DFT (r2SCAN) predicts that an O atom (bonded to 3 In; 3.28 Å from the defect) at an O vacancy (charge +2; the missing O was bonded to 4 In; nearest metals In at 2.2 Å, In at 2.3 Å, In at 2.3 Å, In at 2.7 Å and In at 3.6 Å) in In2O3 with an amorphous structure (remark: not checked against measurements; a learned potential made the glass; includes a lasting rearrangement of the glass; without the cell's charged background, about 0.2 eV higher per unit of positive charge; with the core hole its sign may differ) has an initial-state O 1s binding energy relative to the average for oxygen in the defect-free film of -0.26 eV and an O 1s binding energy shift without final-state effects, relative to the same atom in the absence of the defect of -0.03 eV.
HISS gives oxygen vacancy near the Al2O3/Al0.25Ga0.75N(0001) interface (amorphous Al2O3 on Al0.25Ga0.75N(000-1) (N face), interface no. 2, 1.7 Å from the interface into the Al2O3, site with 3 Al nearest neighbours) (remark: one site in one model; a metastable level in HSE06; the defect moves or rebonds away from this site; the same calculation in HSE06 missed its lab check) a defect transition level (+1/0) above EV of Al0.25Ga0.75N of 2.53 eV.
DFT (r2SCAN) gives NiSi (space group #62) (MnP structure, setting with c > a > b, under uniaxial compressive stress along [100]) a stored elastic energy at 0.8% strain in compression of 0.4 meV/atom, a stored elastic energy at 2% strain in compression of 2.9 meV/atom, a stored elastic energy at 4% strain in compression of 11.4 meV/atom, a stored elastic energy at 6% strain in compression of 27.4 meV/atom, a stored elastic energy at 8% strain in compression of 53.2 meV/atom and a stored elastic energy at 10% strain in compression of 88.1 meV/atom.
transition-state theory on r²SCAN+rVV10 gives the reaction Hf(NMe2)4 → C8H23HfN4* + H* (by C-H scission; Hf(NMe2)4 = tetrakis(dimethylamido)hafnium) at a full inhibitor layer of trichloro(propyl)silane (bound by Si(nPr)Cl3 → SiC3H7* + 3 Cl*; 1.3 per nm²), less one molecule per cell, on clean W(110) (surface cell area 1.48 nm², p = 10 Pa) (remark: not checked against measurements; the inhibitors move aside, over an unknown barrier; with estimated vibrations) an Ea(from adsorbed state, 250 °C) in the Arrhenius rate law of 0.39 eV, a base-10 logarithm of the Arrhenius A factor for reaction from the adsorbed precursor state in s⁻¹ at 250 °C of 13.1, a log10[k(250 °C)/s⁻¹] for the adsorbed precursor state reacting of 9.3, a log kb (base 10, backward reaction, s⁻¹) at 250 °C of 2.6 and a log10 of the reaction probability per surface collision at 250 °C of 0.0.
scalar-relativistic PBE0 gives the Ta + Au system (two neutral atoms in free space) (vs. Ecm, classical scattering on the repulsive part of V(r), lowest state found) (remark: not checked against measurements) a σm at 100 eV of 5.41 Å², a σm at 300 eV of 3.64 Å², a σm at 1000 eV of 2.20 Å² and a σm at 3000 eV of 1.30 Å².
DFT (r2SCAN) predicts that an O atom (bonded to 2 In, 1 Ga and 1 Zn; 3.77 Å from the defect) at an O vacancy (charge +2; the missing O was bonded to 1 In, 1 Ga and 1 Zn; nearest metals Ga at 1.7 Å, Zn at 2.4 Å, In at 2.9 Å, Zn at 3.1 Å and In at 3.6 Å) in amorphous InGaZnO4 (cooled at 270 K/ps) (remark: such values missed their lab check; a learned potential made the glass; the structure isn't a minimum in HSE06) has a ¹⁷O C_Q of 2.08 MHz and an asymmetry parameter η of the electric field gradient tensor of 0.29.
rev-vdW-DF2 predicts that an adlayer of (CH3)3CN on Si-terminated NbSi2(10-12) (2.05 nm² cell) (remark: not checked against measurements) has an adsorbate formation energy, averaged over all adsorbates at 3.9/nm², with respect to CH4(g), NH3(g) and H2(g) of 2.14 eV.
DFT (r2SCAN) predicts that the Ga self-interstitial in β-Ga2O3 (M_tot = 0 μ_B at q = +3, M_tot = 1 μ_B at q = +2) (remark: one charge is never the lowest (negative U); from an extrapolated curve; such values missed their lab check) has a reorganisation energy λ for q = +2, starting at the q = +3 equilibrium geometry of 1.16 eV and a Huang–Rhys factor on the q = +2 potential energy surface, starting from the q = +3 structure of 33.